Simulation summary

| Crystal | Symmetry | System | Method | Result |
|---|---|---|---|---|
| stannite CuZn2GaSe4 | I-42m | gap: HSE06, wavelength: 193, period: 100, width: 30, height: 250 | Meep, on r2SCAN with the gap of HSE06 | extinction ratio of the wire-grid polariser at a wavelength of 193 nm 52.1 dB; wire-grid transmission for the passed polarisation at 193 nm 8 % |
| orthorhombic HgAg$_{2}$SiSe$_{2}$S$_{2}$ | #31 | - | hybrid DFT (HSE06) | calculated bandgap energy 1.12 eV |